DFT results

Crystal; System; Theory; Remark; Result
α-cristobalite SiO2(101) with 4.9 Q3 silanols (single Si-OH) per nm²; "reaction O-SiMe2(NMe2)* + HCOOH → O-SiMe2(O2CH)* + HNMe2 (co-reactant's ligand exchange; following O-H* + SiMe2(NMe2)2 → O-SiMe2(NMe2)* + HNMe2; the grafted Si is bonded to one O of the surface), slab model with a 1.63 nm² lateral cell"; ωB97M-V//r2SCAN+rVV10 with a CCSD(T) cluster correction; not checked against measurements; "adsorption energy before reaction (negative if bound) -0.28 eV; E_rxn (separated products vs. separated reactants) -0.48 eV; product-complex energy relative to the separated reactants (products adsorbed, not yet desorbed) -0.78 eV; desorption energy of the gas-phase product 0.30 eV"
silicon (100)-(2×1) with a single fluorine on each dimer atom; "etch step (*Ge)(*Si)SiF2 + F2(g) → (*Si)SiF3 + *GeF (F2 breaking the Si-Ge back bond; once the site has reacted with 1 F2; Ge in place of one of the site's Si neighbours), periodic surface cell, 1.18 nm² in area"; RPBE//r2SCAN+rVV10; not checked against measurements; "adsorption energy before reaction (negative if bound) 0.16 eV; ΔE_rxn (separated reactants → product, most favourable site found) -6.17 eV"